Calculated properties

Q: What does r2SCAN ΔSCF give for an O atom (neighbours Ga at 1.83 Å (which has 4 O), Ga at 1.87 Å (4 O), Zn at 1.95 Å (3 O); 3.08 Å from the defect) at interstitial H (charge -1; as H on metal; nearest metals Zn at 1.7 Å, Zn at 1.7 Å, Ga at 2.8 Å, Ga at 3.0 Å and Ga at 3.4 Å) in In-Ga-Zn oxide (amorphous, 1:3:2 metal atomic ratio) (remark: not checked against measurements; a learned potential made the glass; usually not the lowest form at this charge; without the cell's charged background, about 0.2 eV higher per unit of positive charge)?
A: The O 1s binding energy relative to the average for oxygen in the defect-free film is 0.27 eV.

Task: estimate the HSE06 ΔSCF on r2SCAN+rVV10 geometries result for an O atom (in C5H3F6O2; bonded to C, and to Si of the surface; accepting an H bond from O) of reacted hexafluoroacetylacetone (enol) (turned into C5H3F6O2 (with H from the slab, on Si)) on H-terminated Si(111) (one H per top-layer Si atom) (coverage 0.87 per nm²) (remark: not checked against measurements; other products may be lower).
Answer: core-level O 1s binding-energy shift (relative to O bonded to C in gaseous Hhfac) -1.96 eV

Task: estimate the r2SCAN ΔSCF on r2SCAN+rVV10 geometries result for an O atom (in C2H3O; bonded to C, and to Ta of the surface) of reacted acetic acid (split into C2H3O (on Ta) and OH (on Ta)) on bare cubic TaN(100), distorted (coverage 0.65 per nm²) (remark: not checked against measurements; the thin slab distorts; the surface is metastable, as it has a lower form; the slab is probably too thin, so it may be 0.4 eV off; other products may be lower).
Answer: ΔBE(O 1s) vs. O bonded to C in AcOH(g) (adsorbate-free surface work function Φ added) -3.38 eV, initial-state contribution to the O 1s core-level shift relative to O bonded to C in gas-phase AcOH, with the work function of the adsorbate-free surface added 0.53 eV and final-state term of ΔBE(O 1s) vs. O bonded to C in gas-phase AcOH, after adding the work function Φ of the adsorbate-free surface -3.91 eV

Q: What does HSE06 ΔSCF give for an O atom (bonded to 2 Si at 1.61 to 1.66 Å with an angle of 145°; 3.6 Å from the defect's centre; 1.6 Å into the amorphous SiO2 from the interface at the C face (000-1) of 4H-SiC) at interstitial C (charge 0; 0.4 Å into the amorphous SiO2 from the interface at the C face (000-1) of 4H-SiC) in a stack of SiO2 on 4H-SiC(0001) and (000-1) (model 3) (remark: atoms' shifts narrowly missed their lab check; one small model of the interface; a lower structure may be missing)?
A: The defect-induced shift in the O 1s binding energy of the same atom is -0.69 eV.

Task: estimate the r2SCAN ΔSCF result for an O atom (neighbours Ga at 1.81 Å (which has 4 O), Ga at 1.83 Å (4 O), Zn at 2.04 Å (4 O); 2.28 Å from the defect) at an O vacancy (charge +2; the missing O was bonded to 1 Ga and 3 Zn; nearest metals Zn at 2.0 Å, Zn at 2.3 Å, Zn at 2.5 Å, Ga at 3.2 Å and Ga at 3.2 Å) in amorphous Ga-Zn mixed oxide with a molar Ga-to-Zn ratio of 1:1 (remark: not checked against measurements; a learned potential made the glass; includes a lasting rearrangement of the glass; without the cell's charged background, about 0.2 eV higher per unit of positive charge).
Answer: O 1s binding energy relative to the average for oxygen in the defect-free film 0.71 eV

Q: What does r2SCAN ΔSCF give for an O atom (neighbours Ga at 1.88 Å (which has 3 O), Ga at 1.89 Å (4 O), In at 2.16 Å (5 O); 2.55 Å from the defect) at interstitial H (charge -1; as H on metal; nearest metals Ga at 1.6 Å, In at 2.1 Å, Zn at 2.6 Å, Zn at 3.2 Å and Zn at 3.3 Å) in amorphous InGaZnO4 quenched at 3 K/ps (remark: not checked against measurements; a learned potential made the glass; usually not the lowest form at this charge; includes a lasting rearrangement of the glass; without the cell's charged background, about 0.2 eV higher per unit of positive charge)?
A: The O 1s binding energy relative to the average for oxygen in the defect-free film is 0.00 eV.

Task: estimate the r2SCAN ΔSCF result for an O atom (neighbours Ga at 2.01 Å (which has 5 O), In at 2.20 Å (5 O), In at 2.20 Å (5 O), In at 2.27 Å (5 O)) in In-Ga-Zn oxide (amorphous, 3:1:1 metal atomic ratio) (defect-free, quenched sample 3) (remark: not checked against measurements; a learned potential made the glass).
Answer: O 1s binding energy relative to the average for oxygen in the defect-free film -0.07 eV

Task: estimate the r2SCAN ΔSCF result for an O atom (of a hydroxyl; neighbours In at 2.16 Å (which has 6 O), In at 2.17 Å (6 O), In at 2.38 Å (5 O); H at 1.003 Å; 1.0 Å from the defect) at interstitial H (charge +1; as a hydroxyl; nearest metals Zn at 2.4 Å, In at 2.7 Å, In at 2.9 Å, In at 2.9 Å and In at 2.9 Å) in In-Ga-Zn oxide (amorphous, 5:1:3 metal atomic ratio) (remark: a learned potential made the glass; includes a lasting rearrangement of the glass; without the cell's charged background, about 0.2 eV higher per unit of positive charge).
Answer: O 1s binding energy relative to the average for oxygen in the defect-free film 0.69 eV

Q: What does r2SCAN ΔSCF on HSE06 geometries give for an O atom (bonded to 2 Si at 1.64 Å with an angle of 149°; 1.6 Å from the defect's centre; at the Si/SiO2 interface at the channel's lower face) at a Si dangling bond (backed by two Si and one O) (charge 0; spin moment 1 μB; 0.5 Å into the Si from the Si/SiO2 interface at the channel's lower face) in a stack of HfO2 on Si(001) with an interfacial SiO2 layer (remark: atoms' shifts narrowly missed their lab check; one small model of the interface; the mean of any spin-split line)?
A: The O 1s core-electron binding energy (CEBE) minus its mean inside the amorphous SiO2 on the channel's top face without the defect is -1.26 eV.

Q: What does HSE06 ΔSCF on r2SCAN geometries give for the point defect Ba_{Zr} in monoclinic O2Zr (charge -2, atom: O with 2 Zr at 1.94 to 2.07 Å and 1 Ba at 2.42 Å, 2.4 Å from the defect) (remark: such values missed their lab check; HSE06 may give another structure)?
A: The ΔE_B(O 1s) relative to the same site in the perfect lattice is -0.94 eV and the O 1s binding energy minus its site-averaged value in the defect-free lattice is -1.19 eV.

Task: estimate the r2SCAN ΔSCF result for an O atom (of a hydroxyl; neighbours Zn at 2.03 Å (which has 4 O), In at 2.16 Å (5 O), In at 2.41 Å (6 O); H at 1.019 Å; 1.02 Å from the defect) at interstitial H (charge +1; as a hydroxyl; nearest metals Zn at 2.4 Å, Zn at 2.4 Å, In at 2.7 Å, In at 2.8 Å and In at 2.8 Å) in amorphous In-Ga-Zn oxide (In:Ga:Zn = 2:1:3) (remark: a learned potential made the glass; without the cell's charged background, about 0.2 eV higher per unit of positive charge).
Answer: O 1s binding energy relative to the average for oxygen in the defect-free film 0.87 eV

Q: What does HSE06 ΔSCF on r2SCAN+rVV10 geometries give for an O atom (in O2; bonded to O, and to Si of the surface) of reacted O2 (turned into CH3O2 (with CH3 from the slab, on Si)) on α-cristobalite SiO2 (101) with a trimethylsiloxy grafting density of 2.4 nm⁻² and a surface OH density of 2.4 nm⁻² (coverage 0.61 per nm²) (remark: not checked against measurements; one of several forms of this termination; other products may be lower; less sure, as electrons probably drifted into a level that the hole pulls down)?
A: The XPS chemical shift of O 1s vs. O bonded to 2 H in H2O(g) is -1.87 eV.